## BaIn4 (I4/mmm), (100) surface, 4.9 Å film
DFT-PBEsol results
calculated energy band gap: 0.00 eV

## orthorhombic MoWTaSi6 (100) surface (#42), 9.1 Å film
DFT-r2SCAN results
calculated energy band gap: 0.00 eV

## InGaSSe (R3m), sheet, 2 layers
DFT-HSE06 results
calculated energy band gap: 2.00 eV

## MgSbSe3 (R-3)
PBE+D3(BJ) results
calculated energy band gap: 0.87 eV